First-principles data

At the evGW@r2SCAN level, Ag3AsS4 [I-42m] shows a calculated band gap of 1.68 eV.
According to r2SCAN meta-GGA, Nb4Ge3 [I4/mmm] (in the Nb4Sn3 lattice) has a calculated band gap of 0.00 eV.
At the GGA-PBEsol level, AlCuAu2Te4 [P1] shows a calculated band gap of 0.00 eV.
According to r2SCAN+D3(BJ), C7H10N2O2 [P-1] has a calculated band gap of 4.81 eV.